First-principles data

α-Al2O3 (R-3c), interstitial C, charge +1, spin 1/2, about C1 symmetry, nucleus: Al with 6 O at 1.84 to 2.03 Å, 2.5 Å from the atom with the most spin by PBEsol on HSE06 geometries (remark: this charge is never the stable one; the isotropic part lacks core polarization) => a$_{iso}$(²⁷Al) 24.5 MHz, ²⁷Al dipolar hyperfine coupling b (A$_∥$ = a$_{iso}$ + 2b) 1.56 MHz